First-principles data

compound & symmetry & system & method & remark & calculated band gap [eV] \\
\hline
Au1 Pt1 Rh1 Ti1 & I-4m2, #119 & - & DFT-HSE06 & - & 0.00 \\
In1 Pt5 & - & (010) slab, ~12 Å thick & BLYP & - & 0.00 \\
Pd2Au4In3 & - & (001) film, about 8 Å thick (on the ordered crystal's own axes), with Sn for the outermost In & BEEF-vdW & - & 0.00 \\
Al1 Ca1 Pt1 & P-62m, #189 & (10-10) surface, film thickness 17.8 Å & DFT-PBEsol & - & 0.00 \\
Pb3 Se3 Sn1 Te1 & P4mm, #99 & (110) surface, film thickness 15.7 Å & WC & - & 0.28 \\
ordered Mo0.5W0.5ReS2Te2 & Cm, #8 & - & rVV10 & - & 0.00 \\
Ag1 Au2 Zn1 & - & (110) slab, about 10 Å thick, with cadmium in place of the outermost silver & DFT-HSE06 & - & 0.00 \\
C1 In2 Y6 & Fm-3m, #225 & (111) surface, film thickness 5.6 Å & DFT-HSE06 & - & 0.00 \\
Hf2 N3 Y2 & C2/m, #12 & (010) surface, film thickness 6.7 Å & HISS & - & 0.00 \\
ordered Cd0.8Hg0.2S0.4Se0.6 & R3m, #160 & (11-20) surface, film thickness 4.2 Å & BLYP & - & 1.99 \\
ordered SnHf0.75Zr0.25S3 & Pm, #6 & - & DFT-HSE06 & - & 1.71 \\
Cu2 Mg1 Sc1 & Fm-3m, #225 & (110) surface, film thickness 4.5 Å & r2SCAN+D3(BJ) & - & 0.00 \\
AgAlSeSO8 & Cm & - & DFT-r2SCAN & doubtful: two programs disagree under PBEsol & 2.83 \\
Hf2ZnIn & P4/mmm & (110) surface, 10.7 Å film & DFT-r2SCAN & - & 0.00 \\
Ag4 Co1 Sc5 & P4/mmm, #123 & (110) surface, film thickness 9.2 Å & BEEF-vdW & - & 0.00 \\
Au2 Ge2 Mg1 Sr1 & P-3m1, #164 & - & DFT-PBEsol & - & 0.00 \\
Cu3 Hf1 Zr1 & Cmcm, #63 & (001) surface, film thickness 8.4 Å & DFT-HSE06 & - & 0.00 \\
Be3 Hg1 S2 Te2 & Cmm2, #35 & - & LMBJ & - & 1.20 \\
Au1 Ga1 Zn2 & - & (110) slab, about 7 Å thick, with hafnium in place of the outermost gold & rMS-RPBEl & - & 0.00 \\
ordered Na0.5Li0.5CN & Pmc21, #26 & - & DFT-PBEsol & - & 5.66 \\
Ti3Mo3Al2 & R32 & (10-10) surface, 10.2 Å film & DFT-HSE06 & - & 0.00 \\
Bi1 Pt2 Y2 & P4/mbm, #127 & (100) surface, film thickness 15.8 Å & DFT-r2SCAN & - & 0.00 \\
Al2 Ga1 In3 Te6 & Cm, #8 & - & HSE06+D3 & - & 1.78 \\
Al2 As1 Ga4 Sb5 & C2, #5 & (100) surface, film thickness 19.2 Å & DFT-HSE06 & - & 1.08 \\
La3PSe2 & Immm & (001) surface, 12.8 Å film & DFT-HSE06 & - & 0.00 \\
In1 Ni1 Pd1 Y1 & F-43m, #216 & (110) surface, film thickness 4.6 Å & N12 & - & 0.00 \\
MgBeHg6S8 & F-43m & - & AM05 & - & 0.39 \\
Fe4 Hf5 Ta1 & P4/mmm, #123 & (110) surface, film thickness 8.8 Å & DFT-HSE06 & - & 0.00 \\
Pd1 Zn3 & I4/mmm, #139 & (100) surface, film thickness 5.5 Å & r2SCAN+SOC & - & 0.00 \\
O1 Ra1 & Fm-3m, #225 & (110) surface, film thickness 22.1 Å & DFT-PBEsol & - & 1.21 \\
Cr1 Ir5 & P-62m, #189 & (10-10) surface, film thickness 16.2 Å & DFT-r2SCAN & - & 0.00 \\
P5 Y1 & P21/m, #11 & (001) surface, film thickness 10.3 Å & DFT-PBEsol & - & 0.00 \\